First-principles data

## (CH3)3CNH2 adsorbed on Ir(111) precovered with 7.8 NH per nm², 1.03 nm² cell
r2SCAN+rVV10//rev-vdW-DF2 results
remark: the same calculation in rev-vdW-DF2 missed its lab check on clean surfaces; the layer has a lower arrangement that the search missed; it binds differently on the clean surface
weakening of adsorption relative to the clean surface (positive if weaker): 1.11 eV

## MoO2(acac)2 on O-precovered Mo(110) (4.6 O per nm²), 1.75 nm² cell, acac: acetylacetonate
RPBE//rev-vdW-DF2 results
remark: the same calculation in rev-vdW-DF2 missed its lab check on clean surfaces; an adsorbed state may be short-lived
weakening of adsorption relative to the clean surface (positive if weaker): 0.73 eV